crystal	space group	functional	hole effective mass mh* harmonically averaged over directions [m_0]
Zr₂SO₃	#31	r2SCAN	1.281